{"formula": "tetragonal BaMg₃In", "sg": "I4mm", "xc": "r2SCAN meta-GGA", "E_f [eV atom⁻¹]": -0.21}
{"formula": "rhombohedral calcium nitride (Ca₃N₂)", "sg": "R3̄c", "xc": "DD-RSH-CAM", "offset of the lowest direct gap above the band gap calculated with DD-RSH-CAM [eV]": 0.07}
{"formula": "triclinic C₄H₂S₄", "sg": "P1", "xc": "rev-vdW-DF2", "density [g cm⁻³]": 1.95, "formation energy with respect to competing phases [meV/atom]": 260}
{"formula": "tetragonal NaTlBr₂", "sg": "I4₁/amd", "xc": "r2SCAN+rVV10", "magnetic moment per atom [μ_B/atom]": 0.00}